First-principles data

ordered Ga0.125Al0.875N (Cm), Pt dopant on a Ga site (Pt_Ga), an ordered alloy | HSE06 (remark: spin-orbit coupling matters here, and is left out; less sure for a partly filled d or f shell; the host's gap may be too narrow) | transition level above valence band (-1/-2) 3.55 eV | transition level below conduction band (-1/-2) 1.68 eV | transition level above valence band (-2/-3) 4.23 eV | transition level below conduction band (-2/-3) 0.99 eV
dried a-SiO2 slab with a free OH coverage of 1.4 nm⁻² and strained Si exposed at the surface, N atom (bonded to H, C and Si; accepting an H bond from O, donating an H bond to O) of intact adsorbed SiH2(NHtBu)2, coverage 0.69 per nm² | r2SCAN ΔSCF on r2SCAN+rVV10 geometries (remark: its lab check passed, but had no case like this; one small patch, and a learned potential made the glass; the surface is metastable, as it has a lower form) | core-level N 1s binding energy (from the vacuum level of the adsorbate-free surface, calibrated to one measured line) 404.73 eV
isolated Pd adatom on clean, distorted cubic TaN(100), unreacted with the surface | RPBE (remark: the same calculation in r2SCAN+rVV10 missed its lab check; a soft, vacancy-free slab, unlike the real crystal) | binding energy against the free atom (positive if bound) 2.40 eV
reaction Hf(CH3O)(MeCp)2(CH3)(g) + 1/2 Si2H6(g) → HfSi(s) + 2 cyclo[C(CH2)CHCHCHCH](g) + HCHO(g) + 5/2 H2(g) + CH4(g) | RPBE//rev-vdW-DF2 (remark: this method missed its lab check, putting depositions too far uphill) | electronic reaction energy 3.93 eV | reaction free energy with each gas at 1 bar (200 °C) 0.26 eV | reaction free energy with each gas at 1 bar (300 °C) -0.40 eV | reaction free energy with each gas at 1 bar (400 °C) -1.05 eV
molybdenum mononitride (MoN) (Pnma), V_N–F complex, F next to 6 Mo and 2 N, including the vacancy's formation, F taken from F2 gas, removed N referred to the pure element | r2SCAN (remark: not checked against measurements; the defect's cell may have distorted, which slightly raises its energy) | solution energy (without zero-point energy) -0.10 eV | solution energy (with zero-point energy) -0.07 eV
HfO2/SiO2 gate stack on Si(110), interstitial H (charge -1; 0.6 Å into the amorphous SiO2 from the SiO2/HfO2 interface nearest the channel's lower face; nearest its centre are H at 0.0 Å, Hf at 2.0 Å and O at 2.2 Å) in a stack | PBEsol on HSE06 geometries (remark: atoms' shifts narrowly missed their lab check; one small model of the interface) | initial-state O 1s binding-energy shift caused by the defect (one atom 2.8 Å from the defect's centre) -0.55 eV | initial-state O 1s binding-energy shift caused by the defect (one atom 2.9 Å from the defect's centre) -0.48 eV | initial-state O 1s binding-energy shift caused by the defect (mean over 2 atoms 3.1 Å from the defect's centre) -0.26 eV | initial-state O 1s binding-energy shift caused by the defect (one atom 3.2 Å from the defect's centre, the lower in value of 2 sorts there) -0.36 eV | initial-state O 1s binding-energy shift caused by the defect (one atom 3.2 Å from the defect's centre, the higher in value of 2 sorts there) -0.26 eV | initial-state Si 2p binding-energy shift caused by the defect (one atom 3.4 Å from the defect's centre) -0.39 eV
vacuum-separated Hf0.5Zr0.5O2 (211) slab containing 5 cation planes and constructed from the antipolar orthorhombic structure (space group Pbca), indexed on a 10.0 × 5.2 × 5.1 Å cell, Hf and Zr in alternate planes, at -3% biaxial strain, bare | r2SCAN+rVV10 (remark: not checked against measurements) | effective coordination number in cation layer 1 (counted from the face with the higher vacuum level) 5.8 | effective coordination number in cation layer 2 (counted from the face with the higher vacuum level) 6.8 | effective coordination number in cation layer 3 (counted from the face with the higher vacuum level) 6.7 | effective coordination number in cation layer 4 (counted from the face with the higher vacuum level) 6.8 | effective coordination number in cation layer 5 (counted from the face with the higher vacuum level) 5.8
alpha-AlF3 (01-12), 6-fold coordinated site, reaction Al* + 3 F* + THF(g) → Al vacancy + AlF3(THF)(g) at a top Al atom (originally bonded to 6 F), 1.92 nm² cell | r2SCAN+rVV10 (remark: not checked against measurements) | overall reaction energy per atom removed 3.95 eV
amorphous InGaZnO4 with 6.9 OH per nm², band of the O-H stretch of hydrogen-bonded OH bonded to In and Zr (one mode per cell) at the reacting site after the step O-ZrCl3* + H2O → O-ZrCl2(OH)* + HCl (earlier: ZrCl4 binds at O-H and loses Cl as HCl), 1.2 nm² cell | PBEsol (remark: not checked against measurements; one small patch, and a learned potential made the glass; other bonds also changed, which the equation doesn't show; the product may have lower forms) | infrared intensity (per cell, field normal to the surface) 350 km/mol
wurtzite CdS (P63mc) with In on 1.39% of the Cd sites (2.8×10²⁰ cm⁻³), periodic array of neutral dopants, at the undoped r2SCAN+rVV10 lattice | r2SCAN (remark: not checked against measurements) | mean linear lattice strain if the cell were freed 0.087 % | lattice strain along c if the cell were freed 0.150 % | lattice strain perpendicular to c if the cell were freed 0.055 % | linear lattice strain per dopant density 3.13 Å³ | theoretical change in the band gap from the dopants' lattice strain alone -0.008 eV
a-InGaZnO (In:Ga:Zn = 1:1:2), O atom (of a hydroxyl; neighbours Zn at 2.00 Å (which has 4 O), Zn at 2.05 Å (3 O), Zn at 2.05 Å (6 O); H at 0.980 Å; 0.98 Å from the defect) at interstitial H (charge -1; as a hydroxyl; nearest metals Zn at 2.5 Å, Zn at 2.5 Å, Zn at 2.7 Å, Ga at 2.8 Å and In at 3.1 Å) | LAK on r2SCAN geometries (remark: such values missed their lab check; a learned potential made the glass; it may ionize in a larger cell; metals trap two of the electrons, and in HSE06 such forms are almost never as stable as charge +1; includes a lasting rearrangement of the glass) | quadrupole coupling C_Q of ¹⁷O -5.35 MHz | field-gradient asymmetry η 0.46
transfer of one hydrogen atom from H2O2* to the surface, leaving OOH*, on Ir(111) initially covered with 1.9 EtCp groups/nm², 1.61 nm² cell | optB88-vdW//rev-vdW-DF2 (remark: not checked against measurements; an adsorbed state may be short-lived) | reaction energy (each species adsorbed separately) -0.09 eV
In-for-Si substitution near the Si4O5N2/Si(001) interface, 3.4 Å into the Si from interface 1 | HSE06 (remark: one site in one model; this method missed its lab check) | transition level above valence band of Si (0/-1) 0.11 eV
the aqueous cleavage of the Al-O bond of Al(OH)2(H2O)-OSi(OH)3 (a cluster model of a silicate of Al) by OH⁻, 3 further explicit waters, etchant at 1 mol/L, hydrolysis | ωB97M-V/C-PCM//B3LYP-D4 (remark: this method missed its lab check; includes the metal's uptake of water; the metal may hold too few waters; forms with a further bridge, which can be much lower, were left out) | Gibbs energy of the reactant complex relative to the separated reactants (25 °C) -90.1 kJ/mol | Gibbs energy of the transition state relative to the separated reactants (Al-O breaks, 25 °C) -37.7 kJ/mol | Gibbs energy of the product complex relative to the separated reactants (25 °C) -70.9 kJ/mol
gas-phase dissociative ionization e⁻ + ScCl2(OSiMe3) → ScCl2 + OSiMe3⁺ (rearranged) + 2 e⁻ | r2SCAN-D4//ωB97X-D3(BJ) (remark: not checked against measurements) | thermochemical threshold energy at 0 K 11.89 eV
fluorinated bixbyite Y2O3(111) with 3.1 F/nm², reaction Y* + F* + Ga(NMe2)3(g) → Y(NMe2)* + GaF(NMe2)2(g) at a top Y atom (originally bonded to 3 O and 3 F), 1.94 nm² cell | r2SCAN+rVV10 (remark: not checked against measurements) | reaction energy of the ligand's uptake 1.29 eV